Calculated properties

formula	case	functional	remark	attacked-B Bader charge [e]	Bader effective charge of the departing O atom [e]	net atomic charge of the molecule's S from Bader analysis [e]	net atomic charge of the transferred H from Bader analysis [e]
borophosphosilicate glass (BPSG) with 3 B and 2 P atoms per 14 Si atoms (Si28B6P4O75 cell)	reaction B-O + H2S → B-SH + H-O of one molecule with one B-O bond, single reactive B–O bond (1.37 Å, chosen for low TS energy), attacked B coordinated to 3 O, leaving O coordinated to 1 B and 1 Si, making 127° with the bond, in the post-reaction structure	r2SCAN+rVV10	the glass is a bond-switching model	2.24	-1.48	-0.59	0.67